compound & symmetry & system & method & electron affinity (EA) [eV] \\
\hline
T-La$_{2}$CuO$_{4}$ (1 0 1) & #139 & outermost layer CuO, subsurface O, from the bulk band edges & DFT (r2SCAN) & 3.79 \\
orthorhombic NaGe$_{3}$P$_{3}$ (1 1 0) & #26 & outermost layer P, subsurface Na, from the bulk band edges & hybrid DFT (HSE06) & 3.23 \\
orthorhombic K$_{2}$LiAlP$_{2}$ (0 1 1) & #72 & outermost layer P, subsurface K, from the bulk band edges & hybrid DFT (HSE06) & 1.51 \\
rhombohedral Al$_{2}$(SeO$_{4}$)$_{3}$ (01-12) & #148 & outermost layer a half layer of O, subsurface a half layer of O and O, from the bulk band edges & hybrid DFT (HSE06) & 4.78 \\
pseudowollastonite-type SrGeO3 & C2/c & (10-1) surface, ending in O over Sr, from the bulk band edges & DFT (r2SCAN) & 3.15 \\
thiospinel FeRh$_{2}$S$_{4}$ (1 1 1) & - & outermost layer Rh, subsurface Fe, from the bulk band edges & hybrid DFT (HSE06) & 2.93 \\
Ag2PtF6 & R-3 & (0001) surface, ending in 3 F over Ag, from the bulk band edges & hybrid DFT (HSE06) & 4.55 \\
orthorhombic Sr$_{2}$NbO$_{3}$N (1 0 0) & #63 & outermost layer O, subsurface Sr, from the bulk band edges & DFT (r2SCAN) & 2.02 \\
Sr2GaNbO6 & I4/m & (001) surface, ending in GaNbO4 over Sr2O2, from the bulk band edges & hybrid DFT (HSE06) & 2.15 \\
monoclinic PdSe$_{2}$O$_{5}$ (1 1 0) & #15 & outermost layer SeO, subsurface 2 O, from the bulk band edges & r2SCAN+rVV10 & 4.00 \\
monoclinic ordered Cd$_{0.5}$Zn$_{0.5}$Te (1 1 -3) & #8 & outermost layer CdZnTe$_{2}$, subsurface CdZnTe$_{2}$, from the bulk band edges & hybrid DFT (HSE06) & 3.82 \\
cubic Zn$_{3}$BeS$_{4}$ (1 1 0) & #215 & outermost layer ZnBeS$_{2}$, subsurface S, from the bulk band edges & DFT (r2SCAN) & 3.09 \\
orthorhombic BaBAsS$_{4}$ (1 0 0) & #62 & outermost layer S, subsurface BAs, 2 S and S, from the bulk band edges & hybrid DFT (HSE06) & 3.82 \\
MgIn2SnAs4 & I-42m & (001) surface, ending in half a plane of In over 2 As, from the bulk band edges & r2SCAN+rVV10 & 4.34 \\
monoclinic Ag$_{3}$SnP$_{7}$ (0 1 0) & #11 & outermost layer a half layer of AgSnP, subsurface Ag, from the bulk band edges & DFT (r2SCAN) & 3.99 \\
rhombohedral Cu$_{6}$Zn$_{3}$As$_{4}$S$_{12}$ (01-12) & #146 & outermost layer AsS, subsurface AsS and Cu, from the bulk band edges & hybrid DFT (HSE06) & 4.11 \\